Task: estimate the r2SCAN result for Ta2Ag in C2/m.
Answer: magnetization M 0.00 μB/atom

Q: What does r2SCAN give for a Sc3Rh5B2(3 1 0) slab in P4/mbm?
A: The surface energy per unit area is 2.30 J/m².